HfCr2Al4 (No. 139) | DFT (r2SCAN) | ħω_p 1.11 eV | vF,rms 2.13 ×10⁵ m/s | product of resistivity and mean free path 89.8 ×10⁻¹⁶ Ω m² | lowest Drude plasma frequency 0.99 eV | maximum plasma energy ħω_p 1.17 eV | ρ × λ (best axis) 86.4 ×10⁻¹⁶ Ω m²
Au2RhIn (P4/mmm) | DFT (r2SCAN) | ħω_p 4.91 eV | vF,rms 8.56 ×10⁵ m/s | product of resistivity and mean free path 18.1 ×10⁻¹⁶ Ω m² | lowest Drude plasma frequency 2.74 eV | maximum plasma energy ħω_p 5.70 eV | ρ × λ (best axis) 13.9 ×10⁻¹⁶ Ω m²
Sr2Pt4AgSn3 (P-4m2) | DFT (r2SCAN) | ħω_p 4.69 eV | vF,rms 6.66 ×10⁵ m/s | product of resistivity and mean free path 15.2 ×10⁻¹⁶ Ω m² | lowest Drude plasma frequency 3.71 eV | maximum plasma energy ħω_p 5.11 eV | ρ × λ (best axis) 12.6 ×10⁻¹⁶ Ω m²
SrAcCoO4 (No. 40) | r²SCAN+U | ħω_p 1.79 eV | vF,rms 3.88 ×10⁵ m/s | product of resistivity and mean free path 64.4 ×10⁻¹⁶ Ω m² | lowest Drude plasma frequency 0.65 eV | maximum plasma energy ħω_p 2.18 eV | ρ × λ (best axis) 44.4 ×10⁻¹⁶ Ω m²
CuAuSb4 (P21/c) | DFT (r2SCAN) | ħω_p 4.72 eV | vF,rms 7.37 ×10⁵ m/s | product of resistivity and mean free path 17.2 ×10⁻¹⁶ Ω m² | lowest Drude plasma frequency 4.63 eV | maximum plasma energy ħω_p 4.82 eV | ρ × λ (best axis) 16.5 ×10⁻¹⁶ Ω m²
NbCoRh2 (No. 123) | DFT (r2SCAN) | ħω_p 3.93 eV | vF,rms 4.70 ×10⁵ m/s | product of resistivity and mean free path 16.9 ×10⁻¹⁶ Ω m² | lowest Drude plasma frequency 3.72 eV | maximum plasma energy ħω_p 4.30 eV | ρ × λ (best axis) 13.3 ×10⁻¹⁶ Ω m²
VMoSi (P-62m) | DFT (r2SCAN) | ħω_p 2.20 eV | vF,rms 3.04 ×10⁵ m/s | product of resistivity and mean free path 32.3 ×10⁻¹⁶ Ω m² | lowest Drude plasma frequency 1.96 eV | maximum plasma energy ħω_p 2.60 eV | ρ × λ (best axis) 22.7 ×10⁻¹⁶ Ω m²
Ti3GaB4 (Pmmm) | DFT (r2SCAN) | ħω_p 3.02 eV | vF,rms 3.58 ×10⁵ m/s | product of resistivity and mean free path 20.2 ×10⁻¹⁶ Ω m² | lowest Drude plasma frequency 2.50 eV | maximum plasma energy ħω_p 3.47 eV | ρ × λ (best axis) 15.5 ×10⁻¹⁶ Ω m²
TlCoPaSe3 (No. 63) | r²SCAN+rVV10 | ħω_p 0.77 eV | vF,rms 1.68 ×10⁵ m/s | product of resistivity and mean free path 146 ×10⁻¹⁶ Ω m² | lowest Drude plasma frequency 0.17 eV | maximum plasma energy ħω_p 1.18 eV | ρ × λ (best axis) 64.1 ×10⁻¹⁶ Ω m²
ScNi2Cu3 (No. 191) | DFT (r2SCAN) | ħω_p 4.67 eV | vF,rms 5.00 ×10⁵ m/s | product of resistivity and mean free path 12.6 ×10⁻¹⁶ Ω m² | lowest Drude plasma frequency 4.54 eV | maximum plasma energy ħω_p 4.93 eV | ρ × λ (best axis) 10.6 ×10⁻¹⁶ Ω m²
NaYbSe2 (No. 166) | DFT (r2SCAN) | ħω_p 1.43 eV | vF,rms 1.46 ×10⁵ m/s | product of resistivity and mean free path 52.7 ×10⁻¹⁶ Ω m² | lowest Drude plasma frequency 0.37 eV | maximum plasma energy ħω_p 1.74 eV | ρ × λ (best axis) 36.6 ×10⁻¹⁶ Ω m²
SrCaPd2Zn (No. 44) | DFT (r2SCAN) | ħω_p 4.66 eV | vF,rms 6.58 ×10⁵ m/s | product of resistivity and mean free path 15.8 ×10⁻¹⁶ Ω m² | lowest Drude plasma frequency 4.08 eV | maximum plasma energy ħω_p 5.40 eV | ρ × λ (best axis) 12.7 ×10⁻¹⁶ Ω m²
ordered MnTe1.5Se0.5 (No. 6) | r²SCAN+rVV10 | ħω_p 3.49 eV | vF,rms 5.33 ×10⁵ m/s | product of resistivity and mean free path 23.1 ×10⁻¹⁶ Ω m² | lowest Drude plasma frequency 3.29 eV | maximum plasma energy ħω_p 3.74 eV | ρ × λ (best axis) 20.7 ×10⁻¹⁶ Ω m²
Pd6Si5 (No. 11) | DFT (r2SCAN) | ħω_p 2.86 eV | vF,rms 4.91 ×10⁵ m/s | product of resistivity and mean free path 33.7 ×10⁻¹⁶ Ω m² | lowest Drude plasma frequency 1.78 eV | maximum plasma energy ħω_p 4.12 eV | ρ × λ (best axis) 18.1 ×10⁻¹⁶ Ω m²
Mg2ZnIn (No. 139) | DFT (r2SCAN) | ħω_p 8.94 eV | vF,rms 13.4 ×10⁵ m/s | product of resistivity and mean free path 8.60 ×10⁻¹⁶ Ω m² | lowest Drude plasma frequency 8.89 eV | maximum plasma energy ħω_p 9.02 eV | ρ × λ (best axis) 8.46 ×10⁻¹⁶ Ω m²
Y2Pd3Ge5 (No. 72) | DFT (r2SCAN) | ħω_p 3.06 eV | vF,rms 4.52 ×10⁵ m/s | product of resistivity and mean free path 26.6 ×10⁻¹⁶ Ω m² | lowest Drude plasma frequency 2.35 eV | maximum plasma energy ħω_p 3.37 eV | ρ × λ (best axis) 22.3 ×10⁻¹⁶ Ω m²
RhIrPt2 (No. 25) | DFT (r2SCAN) | ħω_p 6.59 eV | vF,rms 4.39 ×10⁵ m/s | product of resistivity and mean free path 5.38 ×10⁻¹⁶ Ω m² | lowest Drude plasma frequency 5.90 eV | maximum plasma energy ħω_p 6.96 eV | ρ × λ (best axis) 4.76 ×10⁻¹⁶ Ω m²
Mg7Ag2 (No. 164) | DFT (r2SCAN) | ħω_p 6.23 eV | vF,rms 10.0 ×10⁵ m/s | product of resistivity and mean free path 13.8 ×10⁻¹⁶ Ω m² | lowest Drude plasma frequency 5.55 eV | maximum plasma energy ħω_p 6.55 eV | ρ × λ (best axis) 12.8 ×10⁻¹⁶ Ω m²
Fe2Zn (No. 164) | DFT (r2SCAN) | ħω_p 6.53 eV | vF,rms 6.15 ×10⁵ m/s | product of resistivity and mean free path 8.35 ×10⁻¹⁶ Ω m² | transport spin polarisation 58 %
TiTaMoRu (No. 216) | DFT (r2SCAN) | ħω_p 5.79 eV | vF,rms 4.66 ×10⁵ m/s | product of resistivity and mean free path 7.80 ×10⁻¹⁶ Ω m²
La6BiP2Te3 (No. 12) | r²SCAN+rVV10 | ħω_p 2.35 eV | vF,rms 4.25 ×10⁵ m/s | product of resistivity and mean free path 40.4 ×10⁻¹⁶ Ω m² | lowest Drude plasma frequency 1.98 eV | maximum plasma energy ħω_p 2.78 eV | ρ × λ (best axis) 28.3 ×10⁻¹⁶ Ω m²
MgAg2Au (No. 119) | DFT (r2SCAN) | ħω_p 8.49 eV | vF,rms 13.4 ×10⁵ m/s | product of resistivity and mean free path 9.25 ×10⁻¹⁶ Ω m² | lowest Drude plasma frequency 8.35 eV | maximum plasma energy ħω_p 8.78 eV | ρ × λ (best axis) 8.60 ×10⁻¹⁶ Ω m²
EuSiTeO6 (No. 149) | DFT (r2SCAN) | ħω_p 0.74 eV | vF,rms 0.81 ×10⁵ m/s | product of resistivity and mean free path 134 ×10⁻¹⁶ Ω m² | lowest Drude plasma frequency 0.53 eV | maximum plasma energy ħω_p 0.82 eV | ρ × λ (best axis) 116 ×10⁻¹⁶ Ω m²
zinc germanium arsenide (No. 160) | DFT (r2SCAN) | ħω_p 1.62 eV | vF,rms 4.39 ×10⁵ m/s | product of resistivity and mean free path 86.5 ×10⁻¹⁶ Ω m² | lowest Drude plasma frequency 1.32 eV | maximum plasma energy ħω_p 1.76 eV | ρ × λ (best axis) 75.4 ×10⁻¹⁶ Ω m²
Mo6Cr7 (No. 166) | DFT (r2SCAN) | ħω_p 3.11 eV | vF,rms 2.21 ×10⁵ m/s | product of resistivity and mean free path 12.7 ×10⁻¹⁶ Ω m² | lowest Drude plasma frequency 2.92 eV | maximum plasma energy ħω_p 3.46 eV | ρ × λ (best axis) 10.1 ×10⁻¹⁶ Ω m²
LaInSnBi (No. 47) | r²SCAN+rVV10 | ħω_p 6.55 eV | vF,rms 9.97 ×10⁵ m/s | product of resistivity and mean free path 12.1 ×10⁻¹⁶ Ω m² | lowest Drude plasma frequency 5.34 eV | maximum plasma energy ħω_p 7.46 eV | ρ × λ (best axis) 9.45 ×10⁻¹⁶ Ω m²
MgIr (Cmmm) | DFT (r2SCAN) | ħω_p 4.19 eV | vF,rms 6.07 ×10⁵ m/s | product of resistivity and mean free path 18.4 ×10⁻¹⁶ Ω m² | lowest Drude plasma frequency 3.23 eV | maximum plasma energy ħω_p 5.30 eV | ρ × λ (best axis) 12.6 ×10⁻¹⁶ Ω m²
Ba2PtIn (Cm) | r²SCAN+rVV10 | ħω_p 2.76 eV | vF,rms 3.71 ×10⁵ m/s | product of resistivity and mean free path 27.4 ×10⁻¹⁶ Ω m² | lowest Drude plasma frequency 2.34 eV | maximum plasma energy ħω_p 3.21 eV | ρ × λ (best axis) 20.4 ×10⁻¹⁶ Ω m²
ScMg2Rh (No. 99) | DFT (r2SCAN) | ħω_p 4.24 eV | vF,rms 5.44 ×10⁵ m/s | product of resistivity and mean free path 15.9 ×10⁻¹⁶ Ω m² | lowest Drude plasma frequency 3.77 eV | maximum plasma energy ħω_p 5.05 eV | ρ × λ (best axis) 11.5 ×10⁻¹⁶ Ω m²
FePt2Zn (No. 139) | DFT (r2SCAN) | ħω_p 5.69 eV | vF,rms 9.26 ×10⁵ m/s | product of resistivity and mean free path 16.5 ×10⁻¹⁶ Ω m² | lowest Drude plasma frequency 5.16 eV | maximum plasma energy ħω_p 6.62 eV | ρ × λ (best axis) 12.4 ×10⁻¹⁶ Ω m²
Sc3Ru3Ge2B (No. 189) | DFT (r2SCAN) | ħω_p 3.23 eV | vF,rms 4.55 ×10⁵ m/s | product of resistivity and mean free path 22.2 ×10⁻¹⁶ Ω m² | lowest Drude plasma frequency 2.22 eV | maximum plasma energy ħω_p 4.64 eV | ρ × λ (best axis) 11.2 ×10⁻¹⁶ Ω m²
Ta2W (No. 139) | DFT (r2SCAN) | ħω_p 6.96 eV | vF,rms 5.96 ×10⁵ m/s | product of resistivity and mean free path 6.43 ×10⁻¹⁶ Ω m² | lowest Drude plasma frequency 5.74 eV | maximum plasma energy ħω_p 7.50 eV | ρ × λ (best axis) 5.48 ×10⁻¹⁶ Ω m²